First-principles data

formula & symmetry & system & expt. & functional & remark & result \\
\hline
ordered In$_{0.5}$Ga$_{0.5}$P(11$\bar{2}$0) surface & No. 166 & 5.6 Å film & - & r²SCAN & - & density of states within about 0.2 eV of the Fermi energy 0.664 states/eV per atom \\
CuAuSn & - & (001) film, about 13 Å thick, with Sb for the outermost Sn & - & GGA-PBE & - & density of states within about 0.2 eV of the Fermi energy 0.406 states/eV per atom \\
LaTe & - & (001) film, about 10 Å thick & - & GGA-PBE & - & density of states within about 0.2 eV of the Fermi energy 0.558 states/eV per atom \\
PbCuLi(11$\bar{2}$0) surface & No. 194 & 7.0 Å film & - & GGA-PBE & - & density of states within about 0.2 eV of the Fermi energy 0.413 states/eV per atom \\
Mo$_3$V(010) surface & No. 65 & 8.8 Å film & - & GGA-PBE & - & density of states within about 0.2 eV of the Fermi energy 0.851 states/eV per atom \\
AlGaNAs & No. 156 & - & - & r²SCAN & - & density of states within about 0.2 eV of the Fermi energy 0.108 states/eV per atom \\
khatyrkite (CuAl$_2$) & - & - & - & PBEsol+D3(BJ) & - & density of states within about 0.2 eV of the Fermi energy 0.339 states/eV per atom \\
NiAs-type chromium antimonide & No. 194 & - & ordered moment 2.7 μB (B8_1 (NiAs type), for Cr, given as 2S, below Neel point, neutron diffraction) & GGA-PBEsol & - & density of states within about 0.2 eV of the Fermi energy 0.535 states/eV per atom; average Fermi velocity 4.778 10⁵ m/s; DOS spin polarization near E$_F$ 36.17 %; highest spin magnetic moment among all atomic sites 2.901 Bohr magnetons \\
ZrHf$_2$CN$_2$(10$\bar{1}$0) surface & No. 164 & 8.4 Å film & - & r²SCAN & - & density of states within about 0.2 eV of the Fermi energy 0.315 states/eV per atom \\
L10 FeNi(101) surface & - & 10.1 Å film & - & PW91 & - & density of states within about 0.2 eV of the Fermi energy 0.832 states/eV per atom; DOS spin polarization near E$_F$ -63.10 %; highest spin magnetic moment among all atomic sites 2.814 Bohr magnetons \\
AgTe$_2$Se(100) surface & No. 139 & 11.7 Å film & - & GGA-PBE & - & density of states within about 0.2 eV of the Fermi energy 0.539 states/eV per atom \\
TaTiSi$_4$ & No. 38 & - & - & GGA-PBEsol & - & density of states within about 0.2 eV of the Fermi energy 0.459 states/eV per atom \\
Janus PtSSe & - & - & - & rev-vdW-DF2 & doubtful & density of states within about 0.2 eV of the Fermi energy 0.115 states/eV per atom \\
PdTiSi$_2$(100) surface & No. 31 & 7.8 Å film & - & DFT-LDA & - & density of states within about 0.2 eV of the Fermi energy 0.577 states/eV per atom \\
HfZrC & Pmn21 & (100) surface, 8.3 Å film & - & r²SCAN & - & density of states within about 0.2 eV of the Fermi energy 0.605 states/eV per atom \\
Sc$_5$Cl$_8$ (pentascandium octachloride) & No. 12 & 2D form, 2 layers & - & r2SCAN+rVV10 & - & density of states within about 0.2 eV of the Fermi energy 0.410 states/eV per atom \\